DFT results

monoclinic gallium sesquioxide, O vacancy defect paired with an interstitial H atom (Vac_O–Hᵢ), O site type: 3 × Ga at mean 1.91 Å, spin polarization 0 μB at q = +3 and 1 μB at q = +2, metastable minimum used for q = +3 / HISS (remark: it has rearranged away from the named sites; one charge is never the lowest (negative U); the pair isn't bound at some charges; one vibration describes it poorly; such values missed their lab check) / Huang Rhys factor (charge +3, from the geometry of charge +2) 64 / effective phonon energy (charge +3, along the +3/+2 configuration coordinate) 29 meV / effective phonon energy (charge +2, along the +3/+2 configuration coordinate) 33 meV